DFT results

Task: estimate the Boltzmann equation in PET-MAD, on a structure that the potential relaxed and DFT didn't result for CsAuIn2Te4 [C2/c] (temperature: 300).
Answer: average phonon linewidth-to-frequency ratio at 300 K from the Boltzmann transport equation with a machine-learned interatomic potential 16.76 %

Task: estimate the r²SCAN+U result for TaMo2B3O12 [I41/amd].
Answer: mass per unit volume 6.22 g cm⁻³ and energy relative to competing phases 30 meV per atom

Task: estimate the HSE06 result for pyrochlore lanthanum dititanate [Fd-3m].
Answer: theoretical Eg 4.47 eV
In the lab, La2Ti2O7 (monoclinic perovskite, P21) shows a band gap of 3.8 eV.

Task: estimate the r2SCAN result for Ba4MgSnNb2O12 [R-3m].
Answer: bulk modulus K 146 GPa

Task: estimate the r²SCAN+rVV10 result for In2SnTa2O6 (indium tin tantalum oxide) [C2/m].
Answer: mass per unit volume 7.48 g cm⁻³, energy relative to competing phases 102 meV per atom, cohesive energy of the solid 6.07 eV/atom and electronic DOS g(EF) 0.11 per eV per atom

Task: estimate the HSE06 result for YAgTe2 (yttrium silver telluride) [R3m].
Answer: theoretical direct band gap 2.47 eV, mass per unit volume 5.81 g cm⁻³ and energy relative to competing phases -4 meV per atom
In the lab, YAgTe2 (trigonal, CuScS2 type, P3m1) shows a density of 6.6 g/cm³ (X-ray).

Task: estimate the r2SCAN result for Ni3PtSi4 (nickel platinum silicide) [P21/m].
Answer: electron-phonon resistivity at 300 K along the direction of highest conductivity 14.04 uOhm cm

Task: estimate the r²SCAN+U result for MgNi3O4 (magnesium nickel oxide) [Pm-3m].
Answer: ΔHf -1.70 eV/atom

Task: estimate the r2SCAN result for Ba7Ru2O12 [P21].
Answer: atomic volume 17.7 A^3/atom

Task: estimate the r²SCAN+rVV10 result for TlYTe4 [P4/nbm].
Answer: theoretical Eg 0.23 eV

Q: What does r2SCAN give for OsSi2S2 [P21/c]?
A: The rigidity modulus is 106 GPa and the elastic modulus (E) is 258 GPa.

Task: estimate the HSE06 result for MgCr2O4 (magnesium chromite) [Fd-3m] (temperature: 600).
Answer: HSE06-BTE ratio of four-phonon to total scattering for heat-conducting modes at T = 600 K 6.7 % and HSE06 BTE mean free path Λ50 at 50% thermal conductivity accumulation at 600 K 88.2 nm

Task: estimate the r2SCAN result for MoAlGe2 (molybdenum aluminum germanide) [P42/mnm].
Answer: bulk modulus K 117 GPa

Task: estimate the r²SCAN+rVV10 result for CaGeAs2 [I-42d].
Answer: net magnetization 0.00 μB/atom

Task: estimate the r²SCAN+rVV10 result for a (11-26)-oriented surface of CdIn4P4Se [R3m].
Answer: surface energy 0.88 J/m²

Task: estimate the r2SCAN result for NdZn4Ge (neodymium zinc germanide) [P-6m2] (remark: 4f moments left out).
Answer: net magnetization 0.00 μB/atom

Q: What does r2SCAN give for Na4Ga3Ge3O12Cl sodalite?
A: The theoretical Eg is 4.28 eV.

Task: estimate the r²SCAN+rVV10 result for PdGeSe [P213].
Answer: net magnetization 0.00 μB/atom

Task: estimate the r²SCAN+rVV10 result for a (100)-oriented surface of HfGe4S6 [P-1].
Answer: valence band maximum below the vacuum level 5.24 eV

Q: What does HSE06 give for HgGa2Ge2Si4Se2 [P-3m1]?
A: The HSE06 Fermi surface complexity factor for electrons is 3.4, the me* (HSE06, lightest direction) is 0.27 m_e, the HSE06 conduction-band effective mass in the heavy-mass direction is 0.27 m_e, the minimum same-k energy spacing from the lowest conduction band to the next near the conduction band minimum in HSE06 is 0.15 eV, the assured Nv*K* for electrons (HSE06) is 0.9 and the assured electron density-of-states effective mass (HSE06) is 0.15 m_e.

Q: What does r²SCAN+rVV10 give for In2WN4 [I-42d]?
A: The net magnetization is 0.00 μB/atom.

Task: estimate the r2SCAN result for a (10-11)-oriented surface of LiAuGe2Cl6 [R-3].
Answer: valence band maximum below the vacuum level 7.02 eV

Task: estimate the Boltzmann equation in PET-OMat, on a structure that the potential relaxed and DFT didn't result for Ba10Mn6O25 (barium manganese oxide) [P-6] (temperature: 300).
Answer: average phonon linewidth-to-frequency ratio at 300 K from the Boltzmann transport equation with a machine-learned interatomic potential 30.60 %

Q: What does r2SCAN give for the (210) surface of HgGaAlGeAs4 [P222]?
A: The surface energy is 0.64 J/m².

Task: estimate the r2SCAN result for a (101)-oriented surface of Ti2Tc2C3 (titanium technetium carbide) [C2/m].
Answer: WF 4.10 eV

Q: What does Boltzmann equation in r²SCAN give for Be2SiO4 (beryllium silicate) [Pmn21] (temperature: 300)?
A: The directionally averaged lattice thermal conductivity κL at 300 K from the r2SCAN phonon BTE is 70.45 W/mK, the lattice thermal conductivity along the least conductive direction at 300 K (BTE, r2SCAN) is 56.69 W/mK, the max/min LTC anisotropy at 300 K (DFT-r2SCAN + BTE) is 1.52, the mean phonon Γ/ω at 300 K (r2SCAN BTE) is 0.40 % and the off-diagonal fraction κOD/κL at 300 K (BTE, r2SCAN) is 0.43 %.

Task: estimate the HSE06 result for MgGa2N2 (magnesium gallium nitride) [P3m1].
Answer: theoretical direct band gap 2.18 eV and bandgap calculated with spin–orbit coupling (SOC) 2.11 eV

Q: What does r2SCAN give for TmBiO3 (thulium bismuth oxide) [R-3]?
A: The rigidity modulus is 45 GPa and the elastic modulus (E) is 116 GPa.

Task: estimate the a learned potential, on a structure that the potential relaxed and DFT didn't result for InAl3BAs5 [P21].
Answer: mean atomic volume of the structure optimised with a machine-learned potential and not with DFT 21.32 A^3/atom, formation energy from a machine-learning potential on its own relaxed structure without DFT relaxation -0.391 eV/atom and energy relative to competing phases from a machine-learning potential, on a geometry optimized with the potential but not with DFT 91 meV per atom

Q: What does r2SCAN give for Zr3C2Bi [P63/mmc]?
A: The net magnetization is 0.00 μB/atom.

Q: What does r2SCAN give for the K-Tl-Pb compound KTlPb [P4/nmm]?
A: The ΔHf is -0.23 eV/atom.

Task: estimate the r²SCAN+rVV10 result for Mg2InSbTe2 [P63mc].
Answer: ΔHf -0.71 eV/atom